trigonal AgGaPH [P3m1]; PET-MAD-S 1.6 (machine-learned potential) (remark: without LO-TO splitting); highest zone-center phonon: 1414 cm⁻¹